DFT results

Crystal  System  Method  Harmonic wavenumber of the highest-frequency mode [cm-1]
[CrO2F(OH)] species in an aqueous medium  singlet with a tetrahedral ligand arrangement  B3LYP-D4/C-PCM with no outer waters  3665
aqueous [Sn(OH)6]²⁻  octahedral, singlet  B3LYP-D4/C-PCM with no outer waters  3801
aqueous [In(OH)(H2O)5]²⁺  octahedral, singlet  B3LYP-D4/C-PCM with no outer waters  3802
[Ni(C2H3O2)2(H2O)3] species in an aqueous medium  distorted octahedral, triplet, ligand bound by 3 carboxyl O; ligand, in any protonation state: acetate  B3LYP-D4/C-PCM with no outer waters  3827
aqueous [Hg(NH3)(H2O)5]²⁺  distorted octahedral, singlet  B3LYP-D4/C-PCM with no outer waters  3835
[Cu(SO4)2]³⁻ anion in water  linear, singlet, ligand bound by 2 sulfuryl O; ligand, in any protonation state: sulfate  B3LYP-D4/C-PCM with no outer waters  1099
[Al(H3SiO4)2(H2O)4]+ in water  octahedral, singlet, ligand bound by 2 O, protonated at O ×6; ligand, in any protonation state: silicate  B3LYP-D4/C-PCM with no outer waters  3813
WO2Cl2(OH)2²⁻ (aq)  distorted octahedral singlet complex  B3LYP-D4/C-PCM with no outer waters  3751
[Pd(OH)3(H2O)3]+ in water  octahedral coordination, spin singlet  B3LYP-D4/C-PCM with no outer waters  3768
[Cu(C2H4N4)(H2O)2]+ in water  T-shaped, singlet, ligand bound by 1 ring N, protonated at ring N; ligand, in any protonation state: 3-amino-1,2,4-triazole  B3LYP-D4/C-PCM with no outer waters  3837
aqueous [Cd(C2H2N3)(H2O)5]⁺  octahedral, singlet, ligand bound by 1 ring N; ligand, in any protonation state: 1,2,4-triazole  B3LYP-D4/C-PCM with no outer waters  3830
AuCl3²⁻ (aq)  trigonal planar, singlet  B3LYP-D4/C-PCM with no outer waters  217
[TaF4(OH)(H2O)] species in an aqueous medium  octahedral coordination, spin singlet  B3LYP-D4/C-PCM with no outer waters  3856
[NbOF(OH)3(H2O)]- (solvent: water)  distorted octahedral singlet complex  B3LYP-D4/C-PCM with no outer waters  3839
[VCl2(H2O)4] species in an aqueous medium  octahedral quartet, three unpaired electrons  B3LYP-D4/C-PCM with no outer waters  3824
[Cu(C3H4N2)2]+ in water  linear, singlet, ligand bound by 2 ring N, protonated at ring N ×2; ligand, in any protonation state: imidazole  B3LYP-D4/C-PCM with no outer waters  3597
solute C3H4O4 in liquid H2O  singlet, protonated at carboxyl O ×2; ligand, in any protonation state: malonate  B3LYP-D4/C-PCM with no outer waters  3690
[Cu(C6H4NO2)(H2O)4]+ in water  octahedral, doublet, ligand bound by 1 carboxyl O and 1 ring N; ligand, in any protonation state: picolinate  B3LYP-D4/C-PCM with no outer waters  3844
VF4(H2O)2²⁻ (aq)  distorted octahedral, quartet  B3LYP-D4/C-PCM with no outer waters  3805
[NiCl(OH)(H2O)4] species in an aqueous medium  octahedral structure, 2S + 1 = 3  B3LYP-D4/C-PCM with no outer waters  3822
aqueous [Zn(OH)3(H2O)]⁻  distorted tetrahedral, singlet  B3LYP-D4/C-PCM with no outer waters  3827
[Ti(HCO3)(OH)3(H2O)2] species in an aqueous medium  distorted octahedral, singlet, ligand bound by 1 O, protonated at O; ligand, in any protonation state: carbonate  B3LYP-D4/C-PCM with no outer waters  3830
[Ge(OH)3]- (solvent: water)  trigonal pyramidal, S = 0  B3LYP-D4/C-PCM with no outer waters  3801
[IrCl3(H2O)3] species in an aqueous medium  octahedral coordination, spin singlet  B3LYP-D4/C-PCM with no outer waters  3767